Computed values

According to HSE06+D3(BJ)//r2SCAN+rVV10, the Bi_n cluster (n = 2) adsorbed on a 1T-phase PtSe2 monolayer (lowest-energy structure found, unreacted with the surface) (remark: the same calculation in r2SCAN+rVV10 missed its lab check) has a binding energy per atom against isolated adatoms (positive if bound) of 0.88 eV, an energy to detach one atom as an isolated adatom of 1.77 eV and a binding energy per atom against free atoms (positive if bound) of 1.73 eV.